Within r2SCAN ΔSCF, the point defect Ir_Ga in zinc-blende gallium phosphide [F-43m] (charge +2, atom: P with 1 Ir at 2.27 Å and 3 Ga at 2.43 Å, 2.3 Å from the defect) (remark: such values missed their lab check, which had only other elements; one k-point can split like atoms by about 0.3 eV; less sure, as charge may have moved towards the hole) is found to have a P 2p binding energy shift with respect to the pristine bulk of 1.05 eV and a final-state contribution to the P 2p core-level shift relative to the perfect crystal of -0.25 eV.
Within r2SCAN ΔSCF, P_Te-Cl_Te in sphalerite-type cadmium telluride (charge 0, atom: P with 4 Cd at 2.47 to 2.53 Å, part of the defect) (remark: such values missed their lab check, which had only other elements) is found to have a P 2p binding energy minus that of phosphorus substituting for tellurium in charge state -1 of 0.35 eV, an initial-state contribution to the P 2p core-level shift relative to substitutional P on the Te site in charge state -1 of 0.34 eV and a final-state component of the P 2p CLS (vs. P_Te with q = -1) of 0.01 eV.
P_Si-As_Si in 4H-silicon carbide (4H polytype, charge 0, on the Si site with 4 C at 1.88 to 1.89 Å and the Si site with 4 C at 1.89 to 1.90 Å, atom: P with 4 C at 1.67 to 1.94 Å, part of the defect) was studied in PBEsol ΔSCF on r2SCAN geometries (remark: such values missed their lab check, which had only other elements), where its P 2p binding energy minus that of phosphorus substituting for silicon in charge state +1 equals -1.23 eV.
Within PBEsol ΔSCF on HSE06 geometries, a P atom (bonded to 1 P at 2.36 Å and 3 In at 2.46 to 2.57 Å; bonded to the added P; 2.2 Å into the InP from the interface) at P on In's site (charge 0; 0.4 Å into the InP from the interface) in a stack of Al2O3 on In-terminated InP(001) (remark: atoms' shifts narrowly missed their lab check; one small model of the interface; this charge may be bound only by the small cell) is found to have a P 2p XPS chemical shift relative to the average binding energy inside defect-free InP of -0.04 eV, a ΔE_init(P 2p) relative to the mean binding energy inside defect-free InP of -0.13 eV and a contribution of final-state effects to the phosphorus 2p XPS peak shift from the mean position inside the InP without the defect of 0.09 eV.
The point defect In_P in zinc-blende indium phosphide (charge +4, atom: P with 5 In at 2.56 to 2.88 Å, 2.9 Å from the defect) was studied in PBEsol ΔSCF on r2SCAN geometries (remark: such values missed their lab check, which had only other elements; one k-point can split like atoms by about 0.3 eV), where its P 2p binding energy shift with respect to the pristine bulk equals 1.07 eV.